DFT results

PBEsol + SOC + Landauer transport predicts that the Σ57 (227)[1-10] symmetric tilt grain boundary in fcc Ir (remark: the same calculation in r2SCAN missed its lab check; may include another fault beside the boundary) has an areal resistance of 0.487 fΩ m², a mean electron reflectance of 48.6 % and a G/A (Landauer) of 0.9984 ×10¹⁵ S/m². PBEsol + Landauer transport predicts that the hcp Ru(0001) / W-terminated W5Si3-type W5Si3(110) junction (bottom-up sequence, lattice matching 16:3 (surface cells), largest strain 0.9%, in-plane rotation of close-packed rows 9° per successive crystal) (remark: the same calculation in r2SCAN missed its lab check on sharp joins of pure metals; an idealized interface; a lower structure may exist) has an areal resistance of 2.24 fΩ m², a mean probability of electron backscattering into the lower Ru for incidence from that side of 83.2 %, a mean electron reflection probability, upper W5Si3 side of 42.4 % and a G/A (Landauer) of 0.2809 ×10¹⁵ S/m². LAK + Landauer transport predicts that the CsCl-type RuAl(110) / Ta-terminated rock-salt TaN(111) (3 atomic planes) / CsCl-type RuAl(110) junction (bottom-to-top order, 8:12:8 commensurate interface supercell (surface cells per layer), max. strain 3%, layer-to-layer twist of close-packed rows 7°, then 7°) (remark: the same calculation in r2SCAN missed its lab check on sharp joins of pure metals; an idealized interface) has an areal resistance of 3.04 fΩ m², a mean electron reflectance of 80.5 % and a G/A (Landauer) of 0.2650 ×10¹⁵ S/m². PBEsol + Landauer transport predicts that the hcp Ru(0001) / R-3m CaSi2(11-20) junction (bottom-up sequence, lattice matching 32:3 (surface cells), largest strain 1.1%, in-plane rotation of close-packed rows 16° per successive crystal) (remark: the same calculation in r2SCAN missed its lab check on sharp joins of pure metals; an idealized interface; a lower structure may exist) has an areal resistance of 4.02 fΩ m², a mean probability of electron backscattering into the lower Ru for incidence from that side of 90.9 %, a mean electron reflection probability, upper CaSi2 side of 30.4 % and a G/A (Landauer) of 0.1509 ×10¹⁵ S/m². r2SCAN + Landauer transport predicts that the fcc Rh(111)/TiN(111)/fcc Rh(111) junction with 7 atomic layers of N-terminated rock-salt TiN (written from the bottom layer up, lattice-matched with 9:7:9 surface cells, strains up to 1.2%, close-packed rows misoriented by 19° at the lower interface and 19° at the upper, upper lead a twin of the lower) (remark: this method missed its lab check on sharp joins of pure metals; an idealized interface; it has moments that may be an artifact) has an areal resistance of 2.20 fΩ m², a mean electron reflectance of 82.9 % and a G/A (Landauer) of 0.3760 ×10¹⁵ S/m². LAK + Landauer transport predicts that the Σ79 (10 7 3)[-111] symmetric tilt grain boundary in bcc W (remark: the same calculation in r2SCAN missed its lab check) has an areal resistance of 1.56 fΩ m², a mean electron reflectance of 53.0 % and a G/A (Landauer) of 0.3394 ×10¹⁵ S/m². PBEsol + Landauer transport predicts that Al occupying Ru sites at an asymmetric grain boundary in CsCl-type RuAl (Σ = 27, misorientation 35.4°, boundary planes (1 -4 1) and (-11 -4 5)) (most stable configuration found, antisite areal density 1.77 nm⁻²) (remark: the same calculation in r2SCAN missed its lab check on pure metals' clean boundaries) has an areal resistance of 1.52 fΩ m², an average electron reflection coefficient, incident from the (1 -4 1) grain of 66.5 %, an average electron reflection coefficient, incident from the (-11 -4 5) grain of 67.5 % and a G/A (Landauer) of 0.4416 ×10¹⁵ S/m². PBEsol + Landauer transport predicts that the 47° asymmetrical (1 -1 0)//(-1 -5 2) grain boundary of CuAl2 (θ phase) (remark: the same calculation in r2SCAN missed its lab check on pure metals' clean boundaries) has an areal resistance of 1.06 fΩ m², an average electron reflection coefficient, incident from the (1 -1 0) grain of 48.5 %, an average electron reflection coefficient, incident from the (-1 -5 2) grain of 51.8 % and a G/A (Landauer) of 0.4722 ×10¹⁵ S/m². PBEsol + Landauer transport predicts that the D022 Al3Ti(112) / 7.3 O atoms per nm² / D022 Al3Ti(112) junction (listed from the bottom up, close-packed rows parallel, the two leads aligned) (remark: the same calculation in r2SCAN missed its lab check on sharp joins of pure metals; an idealized interface; its magnetic state is unsure; a lower structure may exist) has an areal resistance of 1.73 fΩ m², a mean electron reflectance of 47.0 % and a G/A (Landauer) of 0.2719 ×10¹⁵ S/m². LAK + Landauer transport predicts that the L12 Al3Sc(111) / about 5 Å of melt-quenched TaN / L12 Al3Sc(111) junction (most stable of 3 small sampled cells, bottom-to-top order, close-packed rows aligned, the two electrodes aligned) (remark: the same calculation in r2SCAN missed its lab check on sharp joins of pure metals; a learned potential made the glass; the film has reacted with the leads) has an areal resistance of 3.86 fΩ m², a mean electron reflectance of 67.6 % and a G/A (Landauer) of 0.1751 ×10¹⁵ S/m². r2SCAN + Landauer transport gives a junction of two fcc Cu(111) electrodes with 3 S atoms per nm² between them (listed from the bottom up, close-packed rows parallel, the two leads twinned) (remark: this method missed its lab check on sharp joins of pure metals; an idealized interface) an areal resistance of 0.377 fΩ m², a mean electron reflectance of 29.6 % and a G/A (Landauer) of 0.7853 ×10¹⁵ S/m². LAK + Landauer transport gives the MnP-type NiSi(010) / one sheet of h-BN / MnP-type NiSi(010) junction (layers from the bottom up, 3:16:3 surface unit cells, at most 2% strain, close-packed rows turned 10° then 10° layer by layer, zigzag rows for the sheet) (remark: the same calculation in r2SCAN missed its lab check on sharp joins of pure metals; an idealized interface; a layer is distorted or partly rebuilt; a lower structure may exist) an areal resistance of 37.2 fΩ m², a mean electron reflectance of 95.6 % and a G/A (Landauer) of 0.02569 ×10¹⁵ S/m².